Si(001)–SiO2 interface model 2, Si atom (bonded to 1 O at 1.65 Å and 3 Si at 2.31 to 2.38 Å; 1.7 Å from the defect's centre; 1.2 Å into the Si from the interface) at an O vacancy with added H (charge -1; 1.1 Å into the Si from the interface) in a stack by r2SCAN ΔSCF on HSE06 geometries (remark: atoms' shifts narrowly missed their lab check; one small model of the interface; the passivant doesn't stay bonded at the defect; the frozen core made Si's shifts 12% too large in test molecules) => change in the same atom's Si 2p binding energy on introducing the defect -1.25 eV
SiO2 on (11-20)-oriented SiC (4H polytype), Si atom (bonded to 4 C at 1.70 to 1.89 Å; bonded to the added C; 5.0 Å into the 4H-SiC from the interface) at interstitial C (charge -2; 6.5 Å into the 4H-SiC from the interface) in a stack by PBEsol ΔSCF on HSE06 geometries (remark: atoms' shifts narrowly missed their lab check; one small model of the interface; the frozen core made Si's shifts 12% too large in test molecules) => change in the same atom's Si 2p binding energy on introducing the defect -1.90 eV, Si 2p initial-state shift referenced to the same atom without the defect -1.85 eV, final-state term of ΔEB(Si 2p) relative to the same atom in the defect-free model -0.05 eV
diamond cubic Si (Fd-3m), As on Si's site next to Sn on Si's site, charge +1, atom: Si with 3 Si at 2.35 to 2.36 Å and 1 As at 2.40 Å, 2.4 Å from the defect by r2SCAN ΔSCF (remark: such values missed their lab check; one k-point can split like atoms by about 0.3 eV; the frozen core may make Si's shifts 10 to 20% too large) => change in silicon 2p binding energy from its perfect-crystal value 0.78 eV, initial-state Si 2p binding-energy shift with respect to the pristine crystal 0.80 eV, core-hole screening component of the silicon 2p XPS chemical shift vs. the defect-free crystal -0.02 eV
(001) silicon with HfO2 over an interlayer of SiO2, Si atom (bonded to 1 F at 1.60 Å, 1 O at 1.65 Å and 2 Si at 2.30 to 2.32 Å; bonded to the added F; 0.7 Å into the Si from the Si/SiO2 interface at the channel's upper face) at a Si dangling bond (backed by two Si and one O) with added F (charge 0; 0.2 Å into the Si from the Si/SiO2 interface at the channel's upper face) in a stack by HSE06 ΔSCF (remark: atoms' shifts narrowly missed their lab check; one small model of the interface; the frozen core made Si's shifts 12% too large in test molecules) => ΔEB(Si 2p) referenced to the mean EB inside the Si without the defect 1.89 eV